{"formula": "initially clean Al(100) with 0.8 F atoms added per nm²", "case": "recoil ejection of Al from the surface, kick along the outward normal to the Al atom, which has 8 Al-Al and 1 Al-F bonds to the surface and lies 1.16 Å below the highest atom, 1.27 nm² cell at 0 K, one trajectory after a recoil of 4.996 eV", "xc": "r²SCAN molecular dynamics", "greatest force pulling the Al back [eV/Å]": 2.34, "rise of the Al at the greatest force [Å]": 0.52, "angle of its flight from the normal (as the Al comes clear) [degrees]": 37, "kinetic energy of its lateral motion (as the Al comes clear) [eV]": 0.27, "kinetic energy of the slab (as the Al comes clear) [eV]": 0.23, "largest displacement in the slab (as the Al comes clear) [Å]": 1.90}